DFT results

Crystal, Symmetry, System, Method, Calculated smallest direct gap [eV]
GaAlAs2, "P-4m2, #115", (001) in-plane biaxial strain of -3%, GW (G₀W₀@PBE), 1.934